Calculated properties

Ca5CrSe6 in C2/m, No. 12 by PBEsol -> net magnetic moment 0.3 μB per atom
C26H17I2NO4 in P-1, No. 2 by r2SCAN+D3(BJ) (remark: doubtful: the cell isn't fully relaxed) -> formation energy -0.2 eV per atom